Computed values

| Crystal | Space group | System | Theory | Result |
|---|---|---|---|---|
| triclinic Cd2GeSiAsP3 | P1, triclinic | - | DFT (r2SCAN) | bulk modulus K 75 GPa |
| rhombohedral Hf3Ti2N6 | R-3m, rhombohedral | (0001) surface | DFT (PBEsol) | specific surface energy 0.65 J/m2 |